| crystal | symmetry | functional | shear modulus (Hill average) [GPa] | Young's modulus (Hill average) [GPa] | elastic constant C11 [GPa] | elastic constant C12 [GPa] | elastic constant C13 [GPa] | elastic constant C33 [GPa] |
|---|---|---|---|---|---|---|---|---|
| AuSbO2 | #166 | MACE-MPA-0 (machine-learned potential) | 15.17 | 42.58 | 80.33 | 54.00 | 65.86 | 180.9 |